Calculated properties

Ir2CsSb2 (I4/mmm, #139) was studied in r2SCAN+rVV10, where its imaginary dielectric function ε2 (interband only) at 0.5 eV equals 1.7, its imaginary dielectric function ε2 (interband only) at 0.75 eV equals 1.8, its imaginary dielectric function ε2 (interband only) at 1 eV equals 4.4, its imaginary dielectric function ε2 (interband only) at 1.25 eV equals 6.4, its imaginary dielectric function ε2 (interband only) at 1.5 eV equals 7.7 and its imaginary dielectric function ε2 (interband only) at 2 eV equals 13.
Sn2AlPd6 (P-62m, #189) was studied in r²SCAN, where its imaginary dielectric function ε2 (interband only) at 0.5 eV equals 65, its imaginary dielectric function ε2 (interband only) at 0.75 eV equals 17, its imaginary dielectric function ε2 (interband only) at 1 eV equals 12, its imaginary dielectric function ε2 (interband only) at 1.25 eV equals 9.6, its imaginary dielectric function ε2 (interband only) at 1.5 eV equals 11 and its imaginary dielectric function ε2 (interband only) at 2 eV equals 22.
CuNiMg2 (P4/mmm, #123) was studied in r²SCAN, where its imaginary dielectric function ε2 (interband only) at 3 eV equals 9.1 and its imaginary dielectric function ε2 (interband only) at 5 eV equals 4.2.
Within r²SCAN, Pd4Si (Fdd2, #43) is found to have an imaginary dielectric function ε2 (interband only) at 0.5 eV of 50, an imaginary dielectric function ε2 (interband only) at 0.75 eV of 23, an imaginary dielectric function ε2 (interband only) at 1 eV of 25, an imaginary dielectric function ε2 (interband only) at 1.25 eV of 25, an imaginary dielectric function ε2 (interband only) at 1.5 eV of 24 and an imaginary dielectric function ε2 (interband only) at 2 eV of 18.